Within HSEsol, Al substituting for Mg in MgZr9In2 (P4/mmm) (1 in 4) is found to have a density of electronic states g(E) within roughly 0.4 eV on either side of the Fermi level of 0.723 states/eV per atom.
A tellurium dopant on a chlorine site (TeCl) in Cs2MgMnCl6 (I4/mmm, no. 139) (1 in every 18 substituted) was studied in r2SCAN+rVV10, where its computed energy separation between the highest filled and lowest empty states equals 0.000 eV.
Within GGA-PBEsol, a slab cut parallel to the (110) plane of MoMn2Al (roughly 8 Å in thickness, outermost Al sites occupied by Sn) is found to have a WF of 4.44 eV.
Within HSE, an yttrium dopant on a niobium site (YNb) in AlB2-type NbB2 (P6/mmm, no. 191) (doped with 4.17% yttrium) is found to have a density of electronic states g(E) within roughly 0.4 eV on either side of the Fermi level of 0.265 states/eV per atom.
A neutral Np vacancy in NpSbTe (P4/nmm) (24-atom cell) was studied in GGA-PBEsol (remark: doubtful), where its net spin magnetic moment per cell equals 25.05 μB.
Within DFT-LDA, Ge substituting for Si (5-fold site) in Ca2Pd4SnSi3 (P-4m2) (1 in 12) (remark: doubtful: it includes the strain energy of another functional's geometry) is found to have an energy of substitution of 0.27 eV.
Within r²SCAN, In2Pd4SnSbBi2 (Cm) is found to have a bulk modulus B of 88 GPa.
Within HSE06@PBE, Cd6Zn6S9Te2Se (P31m, no. 157) is found to have a computed electronic band gap of 1.55 eV.
Within r²SCAN, a calcium dopant on an yttrium site (CaY) in YScCu2O2Se2 (P4mm, no. 99) (1 in every 4 substituted) is found to have an energy of substitution of 1.53 eV.
Sc2ZnGa (Fm-3m, no. 225) was studied in N12, where its computed electronic band gap equals 0.00 eV.
A lithium dopant on a cadmium site (LiCd) in NaTlCdTe2 (C2/m, no. 12) (1 in every 6 substituted) was studied in vdW-DF (remark: doubtful: it includes the strain energy of another functional's geometry), where its energy of substitution equals -0.27 eV.
The (100) surface of Mo3IrPt2 (P2/m) (9.7 Å film) was studied in GGA-PBEsol, where its density of electronic states g(E) within roughly 0.2 eV on either side of the Fermi level equals 0.812 states/eV per atom.
the (11-20) In2Al2NP3 surface (P3m1, no. 156) (5.8 Å thick film) was studied in HSE12s, where its computed E_g^dir equals 1.982 eV.
the (110) chalcopyrite CdSiP2 surface (10.0 Å thick film) was studied in HSE, where its average nearest-neighbour interatomic distance equals 2.298 Å, its height difference between the highest and lowest nuclei in the film equals 9.068 Å and its shortest interatomic distance equals 2.129 Å.
Cs2RuF2I4 (I4/mmm) was studied in HSE, where its average volume per atom equals 41.4 Å³/atom.
Ba5Ca (Amm2, no. 38) was studied in DFT-LDA, where its density of electronic states g(E) within roughly 0.2 eV on either side of the Fermi level equals 1.265 states/eV per atom.
the (100) YCu4Zn2 surface (I4/mmm, no. 139) (12.7 Å thick film) was studied in r2SCAN+SOC, where its computed electronic band gap equals 0.00 eV.
A neutral Ta-on-Mo antisite (site 5 of 5) in TaWMo14 (P4/mmm) (32-atom cell) was studied in HSE03, where its density of electronic states g(E) within roughly 0.4 eV on either side of the Fermi level equals 0.433 states/eV per atom.
the (11-20) CrN2 surface (P-6m2, no. 187) (6.7 Å thick film) was studied in r2SCAN+rVV10 (remark: doubtful), where its WF equals 3.38 eV.
Within optPBE-vdW, the (001) rock-salt PuSb surface (12.3 Å thick film) is found to have a magnetic moment of 2.51 μ_B/atom.
Within r2SCAN+rVV10+SOC, the (101) CaNi4Sn2 surface (I4/mcm, no. 140) (8.1 Å thick film) (remark: doubtful: it includes the strain energy of another functional's geometry) is found to have a surface energy per unit area of 1.59 J/m^2.
Ir5RhAl6 (Cmmm, no. 65) was studied in HSE, where its density of electronic states g(E) within roughly 0.4 eV on either side of the Fermi level equals 0.185 states/eV per atom.
Within HISS, the (010) surface of KTlCdSnTe4 (I222) (4.2 Å film) is found to have a computed E_g^dir of 1.999 eV.
Zn3NiO4 (Cmmm, no. 65) was studied in HSE (remark: not the ground state), where its computed electronic band gap equals 2.67 eV.